Calculated properties

Within r²SCAN+rVV10, Y,V:HfO2, orthorhombic Pbcn, 3.12% Y + 3.12% V on cation sites (fully relaxed, single Hf30YVO64 SQS) (remark: not checked against measurements) is found to have a computed electronic band gap (counting any defect levels) of 2.52 eV. Within HSE06 on r²SCAN+rVV10 geometries, the polar Pca2₁ phase of HfO2 with 6.25 cat.% In and compensating vacancies on 1.56% of O sites (film orientation (111), biaxial strain -2%, one Hf30In2O63 SQS, switching path: uniform, polar ↔ spacer layer swap) is found to have a computed electronic band gap (at the transition state) of 5.24 eV. Within DFT-HSE06, tetragonal P42/nmc Hf0.5Zr0.5O2 with La and W substituting 6.25% and 3.12% of the cations, respectively (fully relaxed, single Zr15Hf14La2WO64 SQS) (remark: not checked against measurements; the tetragonal cell is distorted, and is tetragonal only on average) is found to have a computed electronic band gap (counting any defect levels) of 4.51 eV. polar orthorhombic Hf0.5Zr0.5O2 (space group Pca2_1) with 6.25% of the cations replaced by Ga and 6.25% by P (fully relaxed, single Hf14Zr14Ga2P2O64 SQS) was studied in DFT (LDA) (remark: not checked against measurements), where its computed electronic band gap (counting any defect levels) equals 3.79 eV. Within DFT (LDA), Na/F co-doped CaTiO3 perovskite (1 Na replacing Ca and 1 F replacing O per 8 f.u.) (Pm-symmetry configuration, lowest in energy of those found, stress σ = 0) (remark: not checked against measurements) is found to have a computed electronic band gap of 2.45 eV. Within HSE06 on r²SCAN+rVV10 geometries, Mg/Ge co-doped rocksalt AlN with 25% Mg and 25% Ge on the cation sites (fully relaxed, single Al24Mg12Ge12N48 SQS) (remark: this method missed its lab check) is found to have a computed electronic band gap (counting any defect levels) of 3.64 eV. Within DFT-r2SCAN, monoclinic (P21/c) HfO2 with Sr on 3.12% of the cation sites, compensating vacancies on 1.56% of the O sites and uncompensated vacancies on 1.56% of the O sites (stress-free, one quasi-random Hf31SrO62 cell) (remark: not checked against measurements) is found to have a computed electronic band gap (counting any defect levels) of 1.41 eV. the antipolar Pbca polymorph of HfO2 containing 6.25% scandium in its cation sublattice and 3.12% hydrogen in its anion sublattice (fully relaxed, single Hf30Sc2O62H2 SQS) was studied in DFT (LDA) (remark: not checked against measurements), where its computed electronic band gap (counting any defect levels) equals 4.12 eV. Within HSE06 on r²SCAN+rVV10 geometries, two-layer MgBr2 with antiparallel alignment and atomic planes ordered AbC AcB from bottom to top (site letters run upward through the stack, cations lowercase and anions uppercase) (remark: not checked against measurements) is found to have a computed electronic band gap of 5.92 eV. Within HSE06 on r²SCAN+rVV10 geometries, ZB ZnS containing 8.33% calcium (cation basis) (fully relaxed, single Zn44Ca4S48 SQS) (remark: this method missed its lab check) is found to have a computed electronic band gap (counting any defect levels) of 3.42 eV. Within HSE06 on r²SCAN+rVV10 geometries, In/La co-doped rocksalt AlN with 4.17% In and 4.17% La on the cation sites (fully relaxed, single Al44In2La2N48 SQS) (remark: this method missed its lab check) is found to have a computed electronic band gap (counting any defect levels) of 4.86 eV. orthorhombic antipolar Hf0.5Zr0.5O2 (space group No. 61, Pbca) containing strontium on 6.25% and niobium on 12.5% of its cation sites (fully relaxed, single Hf13Zr13Nb4Sr2O64 SQS) was studied in HSE06 on r²SCAN+rVV10 geometries (remark: not checked against measurements), where its computed electronic band gap (counting any defect levels) equals 4.03 eV. barium-doped Hf0.5Zr0.5O2, antipolar orthorhombic phase (Pbca), 3.12% of cation sites doped, 1.56% of oxygen sites vacant as compensation (epitaxially strained to the (001) plane of the polar phase at -1% biaxial strain, in its own lowest-energy orientation, single Zr16Hf15BaO63 SQS) was studied in r²SCAN+rVV10 (remark: not checked against measurements), where its computed electronic band gap (counting any defect levels) equals 4.44 eV. Within HSE06 on r²SCAN+rVV10 geometries, m-phase HfO2 (P21/c) with a titanium content of 12.5% of all cations (epitaxially strained to the (111) plane of the polar phase at -2% biaxial strain, in its own lowest-energy orientation, single Hf28Ti4O64 SQS) (remark: not checked against measurements; the monoclinic phase is strongly distorted) is found to have a computed electronic band gap (counting any defect levels) of 4.82 eV. tetragonal (P42/nmc) Hf0.5Zr0.5O2 with Al on 12.5% of the cation sites and Mo on 6.25% of the cation sites (stress-free, one quasi-random Hf13Zr13Al4Mo2O64 cell) was studied in HSE06 on r²SCAN+rVV10 geometries (remark: not checked against measurements; the tetragonal cell is distorted, and is tetragonal only on average), where its computed electronic band gap (counting any defect levels) equals 3.51 eV. wurtzite GaN containing 25 at.% chromium relative to total cations (fully relaxed, single Ga36Cr12N48 SQS) was studied in DFT-r2SCAN (remark: the same calculation in HSE06 missed its lab check; a structure has almost no gap, so the k-mesh may be too coarse), where its computed electronic band gap (counting any defect levels) equals 0.00 eV.